DFT results

According to DFT-r2SCAN, orthorhombic GaPt4Sc2Si in Amm2 has a number of 3d electrons per scandium atom in filled states of 1.8, a scandium 3d band centre (filled states only, Fermi level at zero) of -2.54 eV, a number of 5d electrons per platinum atom in filled states of 9.0, a platinum 5d band centre (filled states only, Fermi level at zero) of -3.67 eV, a number of 4s electrons per gallium atom in filled states of 1.2 and a gallium 4s band centre (filled states only, Fermi level at zero) of -7.23 eV.